Calculated properties

Within PW91, the (0001) face of alpha-quartz silicon(IV) oxide (5.5 Å film) is found to have an E_vac − E_VBM of 8.31 eV. Measurements on SiO2 (amorphous) find an ionisation energy of 9.4 eV.

A slab cut parallel to the (010) plane of dicadmium stannate (about 10 Å thick, with Mg for the outermost Cd) was studied in DFT (PBEsol), where its EA equals 5.14 eV.

Within DFT (PBEsol), FeGa2Te4 (No. 111) (remark: not the ground state) is found to have a DOS near EF (about ±0.4 eV) of 0.490 states/eV per atom, a spin polarization P close to the Fermi level of -50.94 % and a maximum local spin moment of 2.992 μ_B.

Pt2Al3 (P-3m1) was studied in DFT (PBE), where its DOS near EF (about ±0.2 eV) equals 0.175 states/eV per atom.